clean RuAl(110) slab, surface Ru atom (bonded to 6 Al and 4 Ru, and to S of the adsorbate; 0.1 Å above the adsorbate-free surface's top heavy atom; one of 2 alike) beside reacted COS (split into CO (on Ru) and S (on Al and Ru)), coverage 1.00 × 10¹⁴ cm⁻² by PBEsol ΔSCF on r²SCAN+rVV10 geometries (remark: its lab check passed, but had no case like this; other products may be lower) -> Ru 3d5/2 binding energy shift relative to the substrate peak 0.30 eV